Computed values

When TiO2 (I41/amd) is measured, the band gap is 3.2 eV (anatase, bulk value). PBEsol predicts that anatase (titania) has a computed widest band gap in the vicinity of the Fermi level of 2.080 eV and a computed E_gap (HOMO-LUMO) of 2.080 eV.
PBEsol gives a neutral vacancy on the Hf sublattice (V_Hf) (next to 3 C and 3 N) in C1 Cr1 Hf2 N2 (No. 156) (24-atom cell) an average outward displacement of the defect's nearest neighbors of 0.029 Å and a greatest distance moved by any host atom of 0.276 Å.
When ZnSe (P63mc) is measured, the band gap is 2.8 eV (wurtzite). PBEsol gives wurtzite ZnSe (P63mc) a computed widest band gap in the vicinity of the Fermi level of 1.283 eV and a computed E_gap (HOMO-LUMO) of 1.283 eV.
PBE gives a neutral vacancy on the N sublattice (V_N) (site 8 of 8) in Ge1 N4 Si2 (No. 6) (28-atom cell) an average outward displacement of the defect's nearest neighbors of -0.011 Å and a greatest distance moved by any host atom of 0.046 Å.
r2SCAN predicts that a Ti atom occupying a W lattice site (Ti_W) in ε-Fe2N-type tungsten semicarbide (5.56% Ti) has a lattice parameter a of 5.229 Å, a c lattice constant of 4.754 Å, a mean dopant–neighbour distance over the 3 closest atoms of 2.115 Å and a change in average atomic volume of -0.103 %.
AM05 predicts that a neutral vacancy on the Nb sublattice (V_Nb) in hexagonal niobium diboride (24-atom cell) has an electronic DOS in a window of about ±0.4 eV centered on the Fermi energy of 0.254 states/eV per atom.
rev-vdW-DF2 gives an As2 In3 P1(100) slab (No. 119) (8.5 Å film) an EA of 4.1 eV.
PBEsol+D3(BJ) predicts that a Br atom occupying a Cl lattice site (Br_Cl) in zincblende cuprous chloride (1 in 16) (remark: doubtful: it includes the strain energy of another functional's geometry) has a ΔE_sub of 0.2 eV.
r2SCAN predicts that the (001) surface plane of rammelsbergite (nickel diarsenide) (3.6 Å film) has an electronic DOS in a window of about ±0.2 eV centered on the Fermi energy of 0.601 states/eV per atom.
PBEsol+D3(BJ) gives ordered Rb0.5Na0.5LiO (No. 31) an orientationally averaged effective hole mass (harmonic average) of 1.792 m0.
LDA gives the (110) surface of Na2LiGaAs2 (Cmce) (13.9 Å film) an EA of 3.5 eV.
r2SCAN gives N substituting for S in Zn6SSe5 (P3m1) (1 in 4) a ΔE_sub of 3.7 eV.